Simulation summary

methylated amorphous SiO<sub>2</sub> with 2.8 Si-CH<sub>3</sub>/nm² and 1.4 OH/nm² (model of SiOCH), reaction [C2H3O2]* + Ru(C6H6)(chd) → [C2H3O2]Ru(C6H6)* + chd (Ru(C6H6)(chd) = (benzene)(1,3-cyclohexadiene)ruthenium) at a full inhibitor layer of acetic acid (bound by AcOH + OH* → C2H3O2* + H2O; 0.7 per nm²), 1.45 nm² periodic slab, gas held at 10 Pa by transition-state theory on ωB97M-V//r2SCAN+rVV10 (remark: not checked against measurements; from a constrained structure, not a true saddle; one patch of a glass that a learned potential made; the products lie above the transition state; the slab may have a lower form; with estimated vibrations) -> log10 of the rate constant of the reaction from the adsorbed state in s⁻¹ (250 °C) -20.5
zinc oxide (ZnO), Se-on-O substitution, charge +1, spin 1/2, about C1 symmetry, nucleus: O with 4 Zn at 1.95 to 1.99 Å, 3.29 Å from the atom with the most spin by DD-PBE0 on HSE06 geometries -> isotropic ¹⁷O hyperfine coupling a -8.55 MHz, axial ¹⁷O hyperfine coupling b (A∥ = a + 2b) -7.38 MHz, quadrupole coupling eQVzz/h of ¹⁷O -0.77 MHz, net spin on the atom (in its Voronoi cell) 0.043 electrons